Computed values

With r²SCAN+rVV10, we obtain for monoclinic Hf$_{3}$Cu$_{2}$Tl$_{2}$Se$_{8}$ (#12) an E$_{form}$ of -1.1 eV per atom.
Calculations on Zn16NbSi15O48 (P1) with r2SCAN yield an E$_{form}$ of -2.4 eV per atom.
Calculations on triclinic ordered Sb$_{2}$Se$_{2.625}$S$_{0.375}$ (#2) (gap: HSE06, wavelength: 589, thickness: 500) with r²SCAN+rVV10 with independent particles and HSE06's gap, at long wavelengths yield a static refractive index in the independent-particle approximation of 3.79 and an IPA birefringence Δn(0) in the static limit of 0.632.
Calculations on orthorhombic HgMg$_{2}$Li$_{3}$ (#38) with r²SCAN+rVV10 yield a mass per unit volume of 4.01 g/cc, a signed distance to the hull of all other phases (positive above) of 19 meV atom⁻¹, an E$_{coh}$ of 1.73 eV per atom and a total DOS at the Fermi energy of 0.35 per eV per atom.
With r2SCAN, we obtain for the rhombohedral Hf$_{3}$O(11$\bar{2}$6) surface (#167) a vacuum work function of 3.4 eV.
With RPBE, we obtain for the (100) surface of Gd3AlO (Pm-3m) an adsorption energy of atomic hydrogen at the GGA-RPBE level of -0.75 eV.
With PBEsol, we obtain for layered perovskite Sr2RuO4 (I4/mmm) a compression modulus of 152 GPa.
With HSE06, we obtain for CaIr2O6 (P-31m) a calculated direct band gap of 1.74 eV, a mass per unit volume of 7.43 g/cc and a signed distance to the hull of all other phases (positive above) of 20 meV atom⁻¹.
Calculations on the orthorhombic AlSbSe$_{3}$(010) surface (#36) with r²SCAN+rVV10 yield a valence band maximum below the vacuum level of 5.6 eV.
With r2SCAN, we obtain for monoclinic SnZr$_{15}$Lu$_{16}$O$_{56}$ (#8) a mass per unit volume of 6.21 g/cc, a signed distance to the hull of all other phases (positive above) of 133 meV atom⁻¹ and an E$_{coh}$ of 7.22 eV per atom.
Calculations on Bi3Ge6MoO18 (P3) with r²SCANh (remark: the magnetic order is undecided) yield a net spin moment of 0.1 μB/atom.
Calculations on the monoclinic AlCoGe(100) surface (#11) with r2SCAN yield a H adsorption energy (r2SCAN) of -0.273 eV, a r2SCAN E$_{ad}$(CO) of -1.14 eV and a r2SCAN adsorption energy of H relative to that of CO of 0.87 eV.
With HSE06, we obtain for orthorhombic AlSiCN (#31) a calculated direct band gap of 4.78 eV.
Calculations on monoclinic WNa$_{3}$N$_{3}$ (#9) with HSE06 yield a calculated energy band gap of 2.9 eV.
Calculations on orthorhombic AgPrAsP (#62) with r²SCAN+rVV10 yield a compression modulus of 89 GPa.
Calculations on CuScSnS3 (Cmc21) with the study of doping limits (r²SCAN+rVV10, against HSE06's band edges) yield an E$_{pin}$(p-type) − E$_{VBM}$ of 0.22 eV.